Calculated properties

According to DFT (PBEsol), NiZrF6 (space group R-3) has an enthalpy of formation of -2.94 eV/atom.
According to MACE-MPA-0 (machine-learned potential), Cu2NiNb (space group P4mm, tetragonal) (remark: doubtful: it relaxed to a cell whose proportions differ from the given one's by over 8%) has an enthalpy of formation of -0.02 eV/atom.
According to DFT (r2SCAN), Ga3InP4 (space group R3m, rhombohedral) has an enthalpy of formation of -0.46 eV/atom.
At the r²SCAN+D3(BJ) level, La3YTeSe3At4 (space group Cm) shows an enthalpy of formation of -1.94 eV/atom.